DFT results

crystal, space group, case, functional, result
AlBiTeZn, "R3m, No. 160", -, r2SCAN+rVV10, E_form -0.24 eV per atom
MgBeSn2As4, I-4, Cu on Mg's site, "r2SCAN+rVV10, against HSE06's band edges", EA − EV 0.36 eV; deepest defect level measured from the nearest band edge 0.36 eV
Ba2O4V (011) surface, "P21/c, No. 14", -, r2SCAN+U+rVV10, surface energy σ 0.80 J m-2
In2P4SnZn, "I-4, No. 82", -, r2SCAN, average volume per atom 24.1 Å3/atom
Al2CTe, I-42d, -, G₀W₀@r2SCAN (with r2SCAN's spin-orbit coupling added), calculated smallest direct gap from G0W0 with spin-orbit coupling 1.60 eV; calculated difference between the direct and fundamental band gaps (G0W0+SOC) 0.00 eV
InV3O9, C2/c, -, DD-r2SCANH with spin-orbit coupling, offset of the lowest direct gap above the band gap computed with DD-r²SCANH 0.02 eV
D023 Pd3Tl (112) surface, -, -, "RPA, on RPBE's structures", hydrogen adsorption energy in the random phase approximation -0.48 eV
Cs2InCl5, P4/mmm, -, r2SCAN+rVV10, E_form -1.97 eV per atom